Compound & Case & Functional & Remark & Segregation energy from the film's middle (negative if favorable) [eV per Be] \\
\hline
a free-standing (-111) film of 6 cation layers cut from monoclinic (P21/c) HfO2 & bare, doped with 1 Be for Hf and 1 O vacancy per 44 Å² cell, dopants in the second cation layer & one-shot HSE06 on r²SCAN+rVV10 orbitals and geometries & the same calculation in r2SCAN+rVV10 missed its lab check & -0.575 \\